When the Zn-Ga-Al compound Zn₃GaAl (No. 186) is calculated with DFT-HSE06 (remark: doubtful: it includes the strain energy of another functional's geometry), the formation energy per atom is 0.05 eV atom⁻¹.

When In₆P₂As₃Sb (No. 115) is calculated with DFT-r2SCAN, the formation energy per atom is -0.34 eV atom⁻¹.

When LiHfIrPb (F-43m) is calculated with DFT-PBEsol, the formation energy per atom is -0.49 eV atom⁻¹.

When Zr₂SiGeO₈ (No. 82) is calculated with DFT (LDA), the formation energy per atom is -3.24 eV atom⁻¹.

When KTiF₅ (potassium titanium fluoride) (No. 71) is calculated with SevenNet-0 (machine-learned potential), the formation energy per atom is -3.30 eV atom⁻¹.

When the Ti-In-Al compound Ti₂InAl (No. 119) is calculated with SCAN, the formation energy per atom is -0.32 eV atom⁻¹.

When RbClF (I4/mmm) is calculated with DFT-r2SCAN, the formation energy per atom is -2.00 eV atom⁻¹.

When Y₂B₂O₄SeS (No. 8) is calculated with DFT (LDA) (remark: doubtful: it includes the strain energy of another functional's geometry), the formation energy per atom is -2.72 eV atom⁻¹.

When InGa₂P₂As (No. 8) is calculated with SCAN+rVV10, the formation energy per atom is -0.37 eV atom⁻¹.

We ran DFT (LDA) on Hg3Zn3Se4Te2 (Cm) (remark: doubtful: it includes the strain energy of another functional's geometry) and found that its formation energy per atom is -0.32 eV atom⁻¹.

We ran PET-OMat-S (machine-learned potential) on the Ba-Sr-Pb compound BaSr₇Pb₁₆ (No. 6) and found that its formation energy per atom is -0.39 eV atom⁻¹.

When LaPdSn2Si (I4mm) is calculated with DFT-HSE06, the formation energy per atom is -0.72 eV atom⁻¹.

When Rb₂PdH₆ (rubidium palladium hydride) (No. 225) is calculated with DFT (LDA), the formation energy per atom is -0.38 eV atom⁻¹.

We ran DFT-PBEsol on SrLaI₅ (strontium lanthanum iodide) (No. 15) and found that its formation energy per atom is -1.77 eV atom⁻¹.

When PdAl₄Si (palladium aluminum silicide) (No. 141) is calculated with BLYP (remark: doubtful: it includes the strain energy of another functional's geometry), the formation energy per atom is -0.35 eV atom⁻¹.

We ran r²SCAN+D3(BJ) on HfTeSe2S2 (P-1) and found that its formation energy per atom is -0.84 eV atom⁻¹.